{"compound": "Y3Cu2Zn4", "space_group": "C2/m", "method": "r2SCAN", "volume [Å³/atom]": 19.4}
{"compound": "Sc6InAs2Te3", "space_group": "C2/m", "method": "r2SCAN", "wavelength (dip in reflectance) [nm]": 560, "reflectance (dip in reflectance) [%]": 34}
{"compound": "Cu2AgIn", "space_group": "Imm2", "method": "r2SCAN", "formation energy [eV/atom]": 0.04}
{"compound": "Na3Cr2SbTe6", "space_group": "C2/m", "method": "r²SCAN+rVV10 shifted to the HSE06 gap", "refractive index at 589 nm (at 6° from c)": 3.69, "refractive index at 589 nm (nearly perpendicular to the bc plane)": 4.08, "refractive index at 589 nm (along b)": 4.38}
{"compound": "Ca3Ag3Au2", "space_group": "P-62m", "method": "r2SCAN", "remark": "metallic, and in good metals electrons carry most of the heat", "bulk over shear modulus": 2.39, "longitudinal sound speed [km/s]": 3.42, "transverse sound speed [km/s]": 1.77, "mean sound speed [km/s]": 1.99, "Debye temperature [K]": 207, "minimum lattice thermal conductivity [W/(m K)]": 0.47}
{"compound": "LiCe3Pa3S8", "space_group": "R-3m", "method": "r2SCAN", "mean Bader basin volume (Li) [Å³]": 3.9, "mean Bader basin volume (Ce) [Å³]": 21.1, "mean Bader basin volume (Pa) [Å³]": 21.2, "mean Bader basin volume (S) [Å³]": 28.2}
{"compound": "heideite (FeTi2S4)", "method": "r2SCAN", "states at the Fermi level per eV per atom of its element (Fe 3d)": 0.46, "states at the Fermi level per eV per atom of its element (Ti 3d)": 0.94, "states at the Fermi level per eV per atom of its element (S 3p)": 0.073}
{"compound": "Ba3Ru2OsO9", "space_group": "R-3m", "method": "r2SCAN", "field gradient Vzz (Ru) [×10²¹ V/m²]": 1.68, "field gradient's asymmetry (Ru)": 0.00, "quadrupole coupling size (Ru) [MHz]": 18.7, "highest NQR line (Ru) [MHz]": 5.62}
{"compound": "KCaPmBr6", "space_group": "P-31c", "method": "r²SCAN+rVV10", "electron mass (in the ab plane) [m_e]": 3.5, "electron mass (along c) [m_e]": 11}
{"compound": "Zn2Si2SbAs3", "space_group": "C2", "method": "r²SCAN + spin-orbit coupling", "r2SCAN gap with the coupling [eV]": 0.94}
{"compound": "RbTlTe2Se4", "space_group": "I-42m", "method": "r²SCAN+rVV10", "nearest neighbours (Tl–Se) [Å]": 2.72, "nearest neighbours (Te–Se) [Å]": 2.80, "nearest neighbours (Rb–Se) [Å]": 3.47}
{"compound": "LaMgCu4", "space_group": "F-43m", "method": "r2SCAN", "plasma frequency [eV]": 4.20, "rms Fermi velocity [×10⁵ m/s]": 4.84, "resistivity times mean free path [×10⁻¹⁶ Ω m²]": 14.0}
{"compound": "Zr2SnN", "space_group": "P63/mmc", "method": "r2SCAN", "plasma frequency [eV]": 5.33, "rms Fermi velocity [×10⁵ m/s]": 6.63, "resistivity times mean free path [×10⁻¹⁶ Ω m²]": 12.4, "lowest plasma frequency [eV]": 3.14, "highest plasma frequency [eV]": 6.14, "resistivity times mean free path along best axis [×10⁻¹⁶ Ω m²]": 9.44}
{"compound": "Pd4Pt3P2", "space_group": "P-1", "method": "r2SCAN", "interband ε2 (0.5 eV)": 72, "interband ε2 (0.75 eV)": 59, "interband ε2 (1 eV)": 40, "interband ε2 (1.25 eV)": 34, "interband ε2 (1.5 eV)": 26, "interband ε2 (2 eV)": 18}
{"compound": "Ca6Ge2N", "space_group": "P21/c", "method": "r2SCAN", "electrons outside the atoms per formula unit": 0.52}
{"compound": "K2CaCuCl5", "space_group": "Cmc21", "method": "r²SCAN+rVV10", "energy above hull [meV/atom]": 11, "cohesive energy [eV/atom]": 3.74, "density [g/cm³]": 2.64}
{"compound": "rutile PdO2", "method": "r2SCAN", "interband ε2 (3 eV)": 9.9, "interband ε2 (5 eV)": 10}
{"compound": "ilmenite-type NaMgCl3", "method": "r2SCAN", "gap slope with pressure [meV/GPa]": 150, "calculated gap slope with log volume [eV]": -4.71, "calculated least direct gap slope with log volume [eV]": -4.65, "hydrostatic bulk modulus [GPa]": 31.4}
{"compound": "NaLiPuCl5", "space_group": "C2/c", "method": "r²SCAN+rVV10", "volume [Å³/atom]": 27.0}
{"compound": "K2MnF5", "space_group": "C2/c", "method": "r²SCAN+U", "distance to the next valence band of its spin [eV]": 1.49}
{"compound": "TmPdGa2", "space_group": "Cmcm", "method": "r2SCAN", "nearest neighbours (Ga–Ga) [Å]": 2.57, "nearest neighbours (Pd–Ga) [Å]": 2.62, "nearest neighbours (Tm–Pd) [Å]": 2.88}
{"compound": "Ca3Pt3Si", "space_group": "C2/m", "method": "r2SCAN", "mean Bader basin volume (Ca) [Å³]": 14.0, "mean Bader basin volume (Pt) [Å³]": 32.0, "mean Bader basin volume (Si) [Å³]": 13.4}
{"compound": "Y4B3C4", "space_group": "P-1", "method": "r2SCAN", "absorption of a small sphere in water (400 to 700 nm) [μm²/μm³]": 14, "absorption of a small sphere in water (700 to 1350 nm) [μm²/μm³]": 11}
{"compound": "Mn5Cr(PO4)6", "space_group": "P1", "method": "r²SCAN+U", "elastic constant (C44) [GPa]": 62.6, "elastic constant (C55) [GPa]": 60.1, "elastic constant (C66) [GPa]": 27.4, "elastic constant (C14) [GPa]": 0.6, "elastic constant (C15) [GPa]": -6.1, "elastic constant (C16) [GPa]": -17.3}